DFT results

Tb5Ni2Sb (I4/mcm), compare: mixture by BEEF-vdW → E_f (BEEF-vdW) -0.537 eV atom⁻¹, formation energy uncertainty from the BEEF-vdW ensemble 0.083 eV atom⁻¹, ensemble error estimate for the energy with respect to the mixture of competing phases 12 meV/atom, share of ensemble functionals that energetically favor it over the mixture of competing phases 44 %
K2BaTe2 (P-3m1), compare: mixture by BEEF-vdW → E_f (BEEF-vdW) -1.336 eV atom⁻¹, formation energy uncertainty from the BEEF-vdW ensemble 0.114 eV atom⁻¹, ensemble error estimate for the energy with respect to the mixture of competing phases 8 meV/atom, share of ensemble functionals that energetically favor it over the mixture of competing phases 0.0 %
chromium oxybromide (CrOBr) (Pmmn), compare: mixture by BEEF-vdW → E_f (BEEF-vdW) -1.453 eV atom⁻¹, formation energy uncertainty from the BEEF-vdW ensemble 0.213 eV atom⁻¹, ensemble error estimate for the energy with respect to the mixture of competing phases 10 meV/atom, share of ensemble functionals that energetically favor it over the mixture of competing phases 0.0 %
AcCuC (C2/m), compare: mixture by BEEF-vdW → E_f (BEEF-vdW) -0.161 eV atom⁻¹, formation energy uncertainty from the BEEF-vdW ensemble 0.124 eV atom⁻¹, ensemble error estimate for the energy with respect to the mixture of competing phases 11 meV/atom, share of ensemble functionals that energetically favor it over the mixture of competing phases 0.0 %
BaMo2As2 (Immm), compare: mixture by BEEF-vdW → E_f (BEEF-vdW) -0.488 eV atom⁻¹, formation energy uncertainty from the BEEF-vdW ensemble 0.117 eV atom⁻¹, ensemble error estimate for the energy with respect to the mixture of competing phases 52 meV/atom, share of ensemble functionals that energetically favor it over the mixture of competing phases 10 %